orthorhombic calcium silver silicide (Ca2AgSi3) [Fmmm, No. 69] was studied in HSE06 + spin-orbit coupling, where its Sc (undoped, 300 K) equals -11 μV/K, its Sc (undoped, 600 K) equals -20 μV/K and its Sc (undoped, 900 K) equals -28 μV/K.